DFT results

a-La2Si2O7, reaction La-O + CH3OH → La-OCH3 + H-O of one molecule with one La-O bond, at a representative 2.64 Å La–O bond, with the attacked La coordinated by 8 O, and the leaving O by 1 Si and 3 La at 94°, 98° and 113° to that bond / PBE0-D3(BJ) on r²SCAN+rVV10 geometries (remark: not checked against measurements; a learned potential made the glass; other bonds change too; the search is unsure in glasses with a metal) / relative energy ΔE of the reactant complex (free gas + empty glass = 0) 0.69 eV
glassy SiO_x at x = 1.75 (Si40O70 structural model), reaction Si-Si + HBr → Si-Br + H-Si of one molecule with one Si-Si bond, single site chosen for a low-energy TS: bond length 2.32 Å, Si under attack bound to 3 O and 1 Si, departing Si bound to 3 O and 1 Si with angles of 104°, 114° and 115° to that bond / r²SCAN on r²SCAN+rVV10 geometries (remark: not checked against measurements; the glass is a bond-switching model) / relative energy ΔE of the reactant complex (free gas + empty glass = 0) -0.10 eV
amorphous SiC:H dielectric whose H atomic fraction is 42% (represented by Si40C44H60), reaction Si-C + HBr → Si-Br + H-C of one molecule with one Si-C bond, at a representative 1.88 Å Si–C bond, with the attacked Si coordinated by 4 C, and the leaving C by 2 H and 2 Si at 107°, 108° and 111° to that bond / PBE0-D3(BJ) on r²SCAN+rVV10 geometries (remark: not checked against measurements; the glass is a bond-switching model) / relative energy ΔE of the reactant complex (free gas + empty glass = 0) -0.36 eV
a-Si4O5N2, reaction Si-N + H2 → Si-H + H-N of one molecule with one Si-N bond, one representative 1.71 Å bond, attacked Si coordinated by 1 O and 3 N, leaving N by 3 Si at 113° and 119° to that bond / rev-vdW-DF2 on r²SCAN+rVV10 geometries (remark: not checked against measurements; a learned potential made the glass) / relative energy ΔE of the reactant complex (free gas + empty glass = 0) -0.05 eV
amorphous TiO2, reaction Ti-O + HCl → Ti-Cl + H-O of one molecule with one Ti-O bond, at one 1.92 Å bond picked for a low transition state, with the attacked Ti bonded to 5 O, and the leaving O to 3 Ti at angles of 101° and 131° to the bond / rev-vdW-DF2 on r²SCAN+rVV10 geometries (remark: not checked against measurements; a learned potential made the glass; the search is unsure in glasses with a metal) / relative energy ΔE of the reactant complex (free gas + empty glass = 0) 0.42 eV
a-Hf2Si2O5N2, reaction Hf-O + NH3 → Hf-NH2 + H-O of one molecule with one Hf-O bond, single 2.02 Å bond picked for low TS energy, attacked Hf 6-fold coordinated by O, leaving O 2-fold coordinated by Hf, bond angle at that O 104° / PBE0-D3(BJ) on r²SCAN+rVV10 geometries (remark: not checked against measurements; a learned potential made the glass; other bonds change too; the search is unsure in glasses with a metal; includes a lasting rearrangement of the glass) / relative energy ΔE of the reactant complex (free gas + empty glass = 0) -0.63 eV
amorphous SiOCN with 11% H (modelled as Si40O40N18C10H14), reaction Si-N + H2S → Si-SH + H-N of one molecule with one Si-N bond, at one 1.74 Å bond picked for a low transition state, with the attacked Si bonded to 1 O, 1 N and 2 C, and the leaving N to 1 H and 2 Si at angles of 113° and 121° to the bond / r²SCAN+rVV10 (remark: not checked against measurements; the glass is a bond-switching model) / relative energy ΔE of the reactant complex (free gas + empty glass = 0) -0.43 eV
hydrogenated amorphous carbon (a-C:H) with 36% H (modelled as C96H54), reaction C=C + HBr → C(Br)-CH of one molecule with one C=C bond, at one 1.35 Å bond picked for a low transition state, with the attacked C bonded to 1 H and 2 C, and the double bond's other C to 1 H and 2 C at angles of 118° and 125° to the bond / PBE0-D3(BJ) on r²SCAN+rVV10 geometries (remark: not checked against measurements; the glass is a bond-switching model; the molecule is no longer intact at the start) / relative energy ΔE of the reactant complex (free gas + empty glass = 0) -0.55 eV
borophosphosilicate glass with a 3:2:14 molar ratio of boron to phosphorus to silicon (model composition Si28B6P4O75), reaction P-O + HBr → P-Br + H-O of one molecule with one P-O bond, at a 1.58 Å scissile bond chosen as representative, where the attacked phosphorus has 4 O ligands and the leaving oxygen binds 1 B and 1 P at 140° to the bond / PBE0-D3(BJ) on r²SCAN+rVV10 geometries (remark: not checked against measurements; the glass is a bond-switching model) / relative energy ΔE of the reactant complex (free gas + empty glass = 0) -0.40 eV
BSG oxide with a 4:15 B-to-Si atomic ratio (simulation cell Si30B8O72), reaction Si-O + NH3 → Si-NH2 + H-O of one molecule with one Si-O bond, for one representative 1.61 Å Si–O bond, attacked Si coordinated by 4 O, leaving O by 2 Si, Si–O–Si angle 153° / rev-vdW-DF2 on r²SCAN+rVV10 geometries (remark: not checked against measurements; the glass is a bond-switching model; other bonds change too) / relative energy ΔE of the reactant complex (free gas + empty glass = 0) -0.67 eV
a-ZrO2, reaction Zr-O + H2S → Zr-SH + H-O of one molecule with one Zr-O bond, single 2.01 Å bond picked for low TS energy, attacked Zr 6-fold coordinated by O, leaving O 3-fold coordinated by Zr with its other bonds at 99° and 151° to this one / rev-vdW-DF2 on r²SCAN+rVV10 geometries (remark: not checked against measurements; a learned potential made the glass; other bonds change too; the search is unsure in glasses with a metal) / relative energy ΔE of the reactant complex (free gas + empty glass = 0) 1.20 eV
a-ZrSiO4, reaction Si-O + H2 → Si-H + H-O of one molecule with one Si-O bond, attack at Si with 4 O nearest neighbors, breaking a typical 1.67 Å bond to O, which has 1 Si and 2 Zr neighbors and bond angles of 126° and 129° with that bond / r²SCAN+rVV10 (remark: not checked against measurements; a learned potential made the glass; the search is unsure in glasses with a metal) / relative energy ΔE of the reactant complex (free gas + empty glass = 0) 0.12 eV
Si32P4O74 supercell representing PSG with Si/P = 8, reaction P-O + CH3OH → P-OCH3 + H-O of one molecule with one P-O bond, a single 1.59 Å bond, picked for its low product energy, between the attacked P (bound to 4 O) and the leaving O (bound to 2 P, bond angle 132°) / r²SCAN on r²SCAN+rVV10 geometries (remark: not checked against measurements; the glass is a bond-switching model) / relative energy ΔE of the reactant complex (free gas + empty glass = 0) 0.24 eV
a-GeSe2, reaction Ge-Se + HF → Ge-F + H-Se of one molecule with one Ge-Se bond, for one representative 2.38 Å Ge–Se bond, attacked Ge coordinated by 4 Se, leaving Se by 2 Ge, Ge–Se–Ge angle 80° / PBE0-D3(BJ) on r²SCAN+rVV10 geometries (remark: not checked against measurements; a learned potential made the glass) / relative energy ΔE of the reactant complex (free gas + empty glass = 0) -0.29 eV
a-GeS2, reaction S-S + CH3OH → S-OCH3 + H-S of one molecule with one S-S bond, at one 2.06 Å bond picked as typical, with the attacked S bonded to 1 S and 1 Ge, and the leaving S to 2 S at an angle of 107° to the bond / rev-vdW-DF2 on r²SCAN+rVV10 geometries (remark: not checked against measurements; a learned potential made the glass) / relative energy ΔE of the reactant complex (free gas + empty glass = 0) -0.48 eV
glassy SiO_x at x = 1.5 (Si44O66 structural model), reaction Si-O + H2 → Si-H + H-O of one molecule with one Si-O bond, single representative bond, d(Si–O) = 1.62 Å, ∠Si–O–Si = 148°, attacked Si bonded to 3 O + 1 Si, leaving O to 2 Si / r²SCAN+rVV10 (remark: not checked against measurements; the glass is a bond-switching model) / relative energy ΔE of the reactant complex (free gas + empty glass = 0) -0.05 eV